First-principles data

PBE+D3(BJ) gives a 2D slab of 1T-TiSe$_{2}$ (space group P$\bar{3}$m1, no. 164) (4 monolayers) a cleavage energy E$_{cl}$ of 0.62 J m-2.
PBE+D3(BJ) gives a 2D slab of monoclinic Bi$_{3}$SbTe$_{6}$ (space group Cm, no. 8) (1-layer) a cleavage energy E$_{cl}$ of 0.44 J m-2.
PBE+D3(BJ) gives a 2D slab of trigonal CdGeI$_{6}$ (space group P312, no. 149) (2 monolayers) a cleavage energy E$_{cl}$ of 0.21 J m-2.
rev-vdW-DF2 predicts that a sheet of B2CTe (space group P3m1) (1 layer) has a cleavage energy E$_{cl}$ of 0.59 J m-2.
PET-MAD-S 1.6+D3(BJ) (machine-learned potential) predicts that a sheet of TiMo3S6Se2 (space group Cm) (1 layer) has a cleavage energy E$_{cl}$ of 0.44 J m-2.
PET-OMat-S+D3(BJ) (machine-learned potential) gives a 2D slab of monoclinic ordered W$_{0.5}$Mo$_{0.5}$Se$_{2}$ (space group Cm, no. 8) (2 monolayers) a cleavage energy E$_{cl}$ of 0.56 J m-2.
PBE+D3(BJ) gives a 2D slab of monoclinic MoSTe (space group Cm, no. 8) (2 monolayers) a cleavage energy E$_{cl}$ of 0.54 J m-2.
PBE+D3(BJ) predicts that a sheet of NaBiAsBr (space group R3m) (1 layer) has a cleavage energy E$_{cl}$ of 1.04 J m-2.